At the r²SCAN on HSE06 geometries level, the complex formed by interstitial F and a Cd substitutional on Ga in wurtzite GaN [P63mc] (charge -1, spin 1/2, about C1 symmetry, nucleus: Ga with 4 N at 1.88 to 1.95 Å, 1.88 Å from the atom with the most spin) (remark: the isotropic part lacks core polarization; in a test radical the isotropic part was over 25% off the all-electron value) shows an isotropic hf interaction constant a of ⁶⁹Ga of -119 MHz and a ⁶⁹Ga anisotropic hyperfine parameter b (A∥ = a + 2b) of 5.72 MHz.
At the r²SCAN on HSE06 geometries level, Be on Ga's site next to In on Ga's site in β-Ga2O3 [C2/m] (charge +1, spin 1, on the Ga site with 4 O at a mean 1.84 Å and the Ga site with 6 O at a mean 2.00 Å, about C1 symmetry, nucleus: Ga with 6 O at 1.91 to 2.11 Å, 4.19 Å from the atom with the most spin) (remark: the isotropic part lacks core polarization; in a test radical the isotropic part was over 25% off the all-electron value) shows an isotropic hf interaction constant a of ⁶⁹Ga of -16.9 MHz and a ⁶⁹Ga anisotropic hyperfine parameter b (A∥ = a + 2b) of -0.29 MHz.
According to PBEsol on HSE06 geometries, C on As's site next to a vacancy of As in zinc-blende GaAs [F-43m] (charge +1, spin 1/2, about Cs symmetry, nucleus: Ga with 3 As at 2.41 Å, 4.27 Å from the atom with the most spin, mean of 2 alike) (remark: this charge is never the stable one; the isotropic part lacks core polarization) has an isotropic hf interaction constant a of ⁶⁹Ga of 26.0 MHz and a ⁶⁹Ga anisotropic hyperfine parameter b (A∥ = a + 2b) of 22.0 MHz.
According to r²SCAN on HSE06 geometries, Si on Ga's site next to interstitial H in zinc-blende GaP [F-43m] (charge +1, spin 1/2, about C3v symmetry, nucleus: Ga with 4 P at 2.34 to 2.35 Å, 2.34 Å from the atom with the most spin, mean of 3 alike) (remark: this charge is never the stable one; the isotropic part lacks core polarization; in a test radical the isotropic part was over 25% off the all-electron value) has an isotropic hf interaction constant a of ⁶⁹Ga of -28.3 MHz and a ⁶⁹Ga anisotropic hyperfine parameter b (A∥ = a + 2b) of -2.13 MHz.